With DFT-r2SCAN, we obtain for a neutral Cu-on-Sc antisite defect (Cu_Sc) in ScCu₄P₂ [P4₂/mnm, no. 136] (28-atom supercell) a DOS within ~0.4 eV of EF of 0.246 states/eV per atom.
With DFT (LDA), we obtain for Mn substituting for Ni in Ta3NiS6 [P6322] (1 in 4) a DOS within ~0.4 eV of EF of 0.550 states/eV per atom and a spin polarization near the Fermi level of -0.19 %.
Calculations on Be substituting for Ni (Be_Ni) in L12 MnNi₃ [Pm-3m, no. 221] (1 of 24 replaced) with DFT-PBEsol yield a DOS within ~0.4 eV of EF of 1.068 states/eV per atom, a spin polarization near the Fermi level of 24.10 %, a net spin magnetization integrated over the cell of 34.73 μB and a largest atomic spin magnetic moment of 3.064 μB.
With N12, we obtain for Zn substituting for In (Zn_In) in Ti₅In₂N₃ [R-3m, no. 166] (1 of 8 replaced) a DOS within ~0.4 eV of EF of 0.528 states/eV per atom.
With DFT (LDA), we obtain for a neutral Ti vacancy (site 2 of 3) in Ti5MoCo4 [P4/mmm] (40-atom cell) a DOS within ~0.4 eV of EF of 1.038 states/eV per atom.
With DFT-HSE06, we obtain for a neutral Ca vacancy (V_Ca) (11-fold site) in Ca₂PtGe₂ [C2/m, no. 12] (30-atom supercell) a DOS within ~0.4 eV of EF of 0.370 states/eV per atom.
Calculations on Ti₄Ta₃NbC₈ [P-1, no. 2] with DFT-HSE06 yield a DOS within ~0.4 eV of EF of 0.245 states/eV per atom.
Calculations on Pb substituting for Ti (Pb_Ti) in hexagonal titanium diboride (x_Pb = 12.5%) with DFT-r2SCAN yield a DOS within ~0.4 eV of EF of 0.215 states/eV per atom.
With r2SCAN+SOC, we obtain for Si substituting for As (Si_As) (site 1 of 2) in In₈N₃As₅ [I-4m2, no. 119] (1 of 10 replaced) a DOS within ~0.4 eV of EF of 0.200 states/eV per atom.
Calculations on Pb substituting for As in La2Ir4AsP3 [P-4m2] (1 in 4) with r2SCAN+SOC yield a DOS within ~0.4 eV of EF of 0.469 states/eV per atom.
Calculations on Pd substituting for Ti (Pd_Ti) in osbornite (titanium nitride) (x_Pd = 12.5%) with DFT-r2SCAN yield a DOS within ~0.4 eV of EF of 0.519 states/eV per atom.
Calculations on ordered Ba₀.₅Ca₀.₅Au [Fm-3m, no. 225] with DFT-PBEsol yield a DOS within ~0.4 eV of EF of 0.617 states/eV per atom.
With DFT-r2SCAN, we obtain for ScTiSnN [P-3m1, no. 164] a DOS within ~0.4 eV of EF of 0.478 states/eV per atom.
With HISS, we obtain for CsCl-type cobalt monosilicide [Pm-3m, no. 221] a DOS within ~0.4 eV of EF of 0.094 states/eV per atom, a spin polarization near the Fermi level of 46.77 % and a largest atomic spin magnetic moment of 1.105 μB.
With r2SCAN+rVV10+SOC, we obtain for TaMo₆ [R-3, no. 148] a DOS within ~0.4 eV of EF of 0.509 states/eV per atom.
Calculations on neutral C in an interstitial position (Cᵢ) in Y₃IrAl₃SnGe [P3, no. 143] (27-atom supercell) with r2SCAN+SOC yield a DOS within ~0.4 eV of EF of 0.315 states/eV per atom.
Calculations on Ca12Ag11PdAl18 [Cm] with DFT-PBEsol yield a DOS within ~0.4 eV of EF of 0.485 states/eV per atom.
With DFT-HSE06, we obtain for Hg substituting for Al (Hg_Al) (next to 6 Al, 1 Co, 1 Cu and 3 Rh) in RhCoCu₂Al₆ [P3m1, no. 156] (1 of 18 replaced) a DOS within ~0.4 eV of EF of 0.269 states/eV per atom.
Calculations on C15 NbCo2 [Fd-3m] with HSEsol yield a DOS within ~0.4 eV of EF of 0.892 states/eV per atom.
Calculations on Fr2WF6 [Fm-3m] with TM (remark: doubtful: the average over energy may be far from the value at the Fermi level itself, and can even change the other way) yield a DOS within ~0.4 eV of EF of 0.934 states/eV per atom.
Calculations on a neutral Ru vacancy (V_Ru) in La₂Ru₂Al [Immm, no. 71] (35-atom supercell) with OFR2 yield a DOS within ~0.4 eV of EF of 0.726 states/eV per atom.
With MS2, we obtain for karelianite (vanadium sesquioxide) a DOS within ~0.4 eV of EF of 0.272 states/eV per atom, a spin polarization near the Fermi level of 97.42 % and a largest atomic spin magnetic moment of 1.864 μB. In experiments on it, the ordered moment is 1.2 μB (for V).
With DFT-r2SCAN, we obtain for a neutral Sr-on-Ca antisite defect (Sr_Ca) (next to 3 Ca, 1 Sr and 12 Zn) in ordered Sr₀.₂₅Ca₀.₇₅Zn₂ [P3m1, no. 156] (36-atom supercell) a DOS within ~0.4 eV of EF of 0.438 states/eV per atom.
Calculations on Al substituting for Ni (Al_Ni) in CaNi₄Ga₈ [C2/m, no. 12] (1 of 8 replaced) with DFT-HSE06 yield a DOS within ~0.4 eV of EF of 0.249 states/eV per atom.